Q: What does an optimally tuned hybrid (PBE-based) give for Mg(IO3)2 (space group P21)?
A: The tuned share of exact exchange at short range is 27.7 % and the spread of the Wannier function that it's tuned on is 2.27 Å².

Q: What does an optimally tuned hybrid (PBE-based) give for Sr3B6O11F2 (space group P21)?
A: The tuned share of exact exchange at short range is 35.7 % and the spread of the Wannier function that it's tuned on is 0.97 Å².

Task: estimate the an optimally tuned hybrid (PBE-based) result for Al4Ge2O8(OH)F3 (space group Pc).
Answer: tuned share of exact exchange at short range 33.1 % and spread of the Wannier function that it's tuned on 0.80 Å²

Q: What does an optimally tuned hybrid (PBE-based) give for ordered In0.5Al0.5Sb (space group P-4m2)?
A: The tuned share of exact exchange at short range is 27.4 % and the spread of the Wannier function that it's tuned on is 4.56 Å².

Task: estimate the an optimally tuned hybrid (PBE-based) result for In2MoO6 (space group P42/mnm).
Answer: tuned share of exact exchange at short range 19.3 % and spread of the Wannier function that it's tuned on 1.16 Å²

Q: What does an optimally tuned hybrid (PBE-based) give for B16As8P7N (space group I-4)?
A: The tuned share of exact exchange at short range is 25.6 % and the spread of the Wannier function that it's tuned on is 2.95 Å².

Q: What does an optimally tuned hybrid (PBE-based) give for LiYF4 (space group I41/a)?
A: The tuned share of exact exchange at short range is 44.8 % and the spread of the Wannier function that it's tuned on is 0.59 Å².

Task: estimate the an optimally tuned hybrid (PBE-based) result for rutile SnO2 (space group P42/mnm).
Answer: tuned share of exact exchange at short range 25.4 % and spread of the Wannier function that it's tuned on 0.88 Å²

Task: estimate the an optimally tuned hybrid (PBE-based) result for SrAgP (space group P63/mmc).
Answer: tuned share of exact exchange at short range 19.2 % and spread of the Wannier function that it's tuned on 3.65 Å²

Q: What does an optimally tuned hybrid (PBE-based) give for Na3Sr3GaAs4 (space group P63mc)?
A: The tuned share of exact exchange at short range is 30.1 % and the spread of the Wannier function that it's tuned on is 3.50 Å².

Q: What does an optimally tuned hybrid (PBE-based) give for ordered inverse spinel MgIn2O4 (space group P4122)?
A: The tuned share of exact exchange at short range is 27.0 % and the spread of the Wannier function that it's tuned on is 1.00 Å².

Task: estimate the an optimally tuned hybrid (PBE-based) result for RbSnTe3 (space group P-1).
Answer: tuned share of exact exchange at short range 27.3 % and spread of the Wannier function that it's tuned on 3.77 Å²

Q: What does an optimally tuned hybrid (PBE-based) give for Ti9SnO20 (space group C2/m)?
A: The tuned share of exact exchange at short range is 22.5 % and the spread of the Wannier function that it's tuned on is 1.05 Å².

Task: estimate the an optimally tuned hybrid (PBE-based) result for BaCu2SnSe4 (space group Ama2).
Answer: tuned share of exact exchange at short range 31.9 % and spread of the Wannier function that it's tuned on 2.67 Å²

Task: estimate the an optimally tuned hybrid (PBE-based) result for CsLaCdTe3 (space group Cmcm).
Answer: tuned share of exact exchange at short range 37.2 % and spread of the Wannier function that it's tuned on 3.34 Å²

Q: What does an optimally tuned hybrid (PBE-based) give for ordered In0.75Al0.25As (space group P-43m)?
A: The tuned share of exact exchange at short range is 26.3 % and the spread of the Wannier function that it's tuned on is 3.70 Å².